DFT results

Formula  Symmetry  System  Method  Plasma frequency of the Drude term [eV]
Pt2BaB2  I4/mmm, #139  -  r²SCAN, from the optical spectrum  3.72
IrTeCl  P4_2/mmc, #131  -  r²SCAN+rVV10, from the optical spectrum  2.05
Ti3MgN4  Pm-3m, #221  -  r²SCAN, from the optical spectrum  5.62
Hf2SrSe4  P2/m, #10  -  r²SCAN+rVV10, from the optical spectrum  3.82
SrSb3  Fm-3m, #225  wavelength: 532, thickness: 10  PBEsol, from the optical spectrum  5.82
full-Heusler BiPd2Y  -  -  r²SCAN, from the optical spectrum  3.39
BaGe3  P63/mmc  -  r²SCAN, from the optical spectrum  5.68
Y2MgGa2  P4/mbm  -  r²SCAN, from the optical spectrum  3.22